DFT results

Compound & Symmetry & System & Functional & Remark & Result & experiment \\
\hline
Pd4Au5 & C2/m & - & vdW-DF & - & ΔHf -0.07 eV atom⁻¹ & - \\
NiSrSeO6 & P312 & - & PBEsol & - & ΔHf -1.41 eV atom⁻¹ & - \\
NiFeLa2O6 & R-3 & - & SCAN & doubtful: it includes the strain energy of another functional's geometry & ΔHf -2.74 eV atom⁻¹ & - \\
ordered YSc0.5Ga0.5N2 & Pmm2 & - & r2SCAN & - & ΔHf -1.50 eV atom⁻¹ & - \\
PbSnAs2 & R3m & - & rMS-RPBEl & - & D(E) averaged from about 0.2 eV below to about 0.2 eV above EF 0.454 states/eV per atom; average electron speed at the Fermi level 7.896 10⁵ m/s & - \\
Mn5Tl2Al & I4/mmm & - & r2SCAN-L & not the ground state & magnetic moment 1.38 μ_B/atom & - \\
ordered Ge0.5Si0.5O2 & Fdd2 & -1.5% [001] uniaxial strain & r2SCAN & doubtful & mh* (harmonic average over directions) 3.606 m0 & - \\
monteponite (cadmium monoxide) & - & +0.8% (001) biaxial strain & PBEsol & - & D(E) averaged from about 0.2 eV below to about 0.2 eV above EF 0.210 states/eV per atom; average electron speed at the Fermi level 2.302 10⁵ m/s; total energy per atom referenced to zero strain 0.957 meV per atom; direction-averaged in-plane stress σip (positive for tension) 1.564 GPa & - \\
ordered Ba0.5Sr0.5HfO3 & R3m & - & BEEF-vdW & doubtful & ΔHf -3.46 eV atom⁻¹ & - \\
AuPd2SnBi & P3m1 & - & SCAN+rVV10 & - & R at 589 nm 68.75 %; n at 589 nm 2.458; optical constant k at λ = 589 nm 4.416; n at 193 nm 0.909; optical constant k at λ = 193 nm 1.555 & - \\
CuCo3TaTi & R3m & - & PBEsol & - & D(E) averaged from about 0.2 eV below to about 0.2 eV above EF 1.245 states/eV per atom & - \\
CsCoCl3 & P63/mmc & +2.25% biaxial strain in the (0001) plane & MACE-MPA-0 (machine-learned potential) & - & total energy per atom referenced to zero strain 2.370 meV per atom; direction-averaged in-plane stress σip (positive for tension) 0.554 GPa & - \\
Ni3CoSe4 & P-43m & -1.5% (110) biaxial strain & LDA & - & D(E) averaged from about 0.2 eV below to about 0.2 eV above EF 0.852 states/eV per atom; near-EF spin polarization 17.41 %; maximum atom-resolved spin moment 0.732 Bohr magnetons; E_MAE (easy axis > 0) 0.001 meV per atom; E_MCA/V (easy axis positive) 0.008 MJ/m³; atomic orbital magnetic moment (most magnetic element) 0.029 Bohr magnetons & - \\
VRe2S4Se2 & P3m1 & - & PBEsol+DMFT & - & maximum long-time d-shell magnetic moment in the paramagnetic phase 0.602 Bohr magnetons; max. d-shell μ_inst 1.900 Bohr magnetons; quasiparticle mass enhancement 1.161 & - \\
cubic antiperovskite Sr3SiO & - & - & TASK & - & electron effective mass 0.13 m0 & - \\
Co4TiGe3 & I4/mmm & +2.4% (001) biaxial strain & PBEsol+DMFT & - & maximum long-time d-shell magnetic moment in the paramagnetic phase 0.365 Bohr magnetons; max. d-shell μ_inst 1.580 Bohr magnetons; quasiparticle mass enhancement 1.611 & - \\
Ni12CoMn3 & P4/mmm & - & PBEsol & - & D(E) averaged from about 0.4 eV below to about 0.4 eV above EF 1.159 states/eV per atom; near-EF spin polarization -15.75 %; maximum atom-resolved spin moment 3.163 Bohr magnetons & - \\
ordered In0.5Ga1.5Al2NP3 & Cm & - & MACE-MPA-0+D3(BJ) (machine-learned potential) & - & ΔHf -0.33 eV atom⁻¹ & - \\
Hf3Co6B3Si2Ge & Fmm2 & -1.5% biaxial strain in the (001) plane & r2SCAN & - & D(E) averaged from about 0.4 eV below to about 0.4 eV above EF 0.435 states/eV per atom; total energy per atom referenced to zero strain 6.873 meV per atom; direction-averaged in-plane stress σip (positive for tension) -6.429 GPa & - \\
MgSn5O6 & P4mm & at 1.5 GPa & rev-vdW-DF2 & - & mh* (harmonic average over directions) 1.491 m0 & - \\
Zn4Mg6Sr & P-6m2 & - & LDA & doubtful: it includes the strain energy of another functional's geometry & ΔHf -0.13 eV atom⁻¹ & - \\
TiCdK2O4 & I-4 & applied [001]–[110] shear of +3.38% & DD-RSH-CAM & - & theoretical minimum direct band gap 6.823 eV & - \\
pretulite (scandium(III) phosphate) & - & +1.6% [100] uniaxial strain & r2SCAN & doubtful & electron effective mass 4.36 m0 & - \\
ZnNiZrSi2 & I-4m2 & - & RPA@r2SCAN & - & ΔHf -0.48 eV atom⁻¹ & - \\
SnInMgSb & P4mm & - & r2SCAN & - & a 3.363 Å; density ρ 6.114 g/cm3; average nearest-neighbor distance 3.178 Å; distance from magnesium to the closest atom in its first coordination shell 3.093 Å; maximum first-shell Mg–neighbour separation r_max 3.363 Å & - \\
Ti2FeSi2 & C2/m & -3% (001) biaxial strain & r2SCAN+rVV10 & - & D(E) averaged from about 0.2 eV below to about 0.2 eV above EF 0.470 states/eV per atom & - \\
ZrIn2Cl6 & P-31m & at 6 gigapascals & LDA (VWN) & - & theoretical minimum direct band gap 1.259 eV & - \\
SnPb2CdS4 & C2/m & at the lattice parameters of MgPb2SnS4 & PET-OMat-S (machine-learned potential) & - & Hill-averaged shear modulus GH 22.41 GPa; Hill Young's modulus EH 59.97 GPa; VRH Poisson's ratio 0.338; isotropic aggregate VP 3.720 km s⁻¹; shear sound speed (polycrystalline) 1.841 km s⁻¹; ΘD (elastic) 212.5 K & - \\
Nb4MnRu & Amm2 & - & r2SCAN & - & mean atomic volume 16.0 Å³ per atom & - \\
W3Se2Te4 & P3m1 & +0.8% [1-100] uniaxial strain & r2SCAN+rVV10 & - & electron effective mass 0.43 m0 & - \\
gallium sesquioxide & C2/m & - & r2SCAN & - & density ρ 5.592 g/cm3; average nearest-neighbor distance 1.849 Å; a 14.83 Å; cell parameter along the b axis 3.089 Å; c lattice constant 8.588 Å; β (conventional cell) 122.0 degrees & Ga2O3 (α, R-3c): density = 6.4 g/cm³ \\
WCs2OBr5 & I4mm & - & PBEsol & doubtful: a missing or small moment may come from starting with too little spin, or none & mean atomic volume 32.5 Å³ per atom & - \\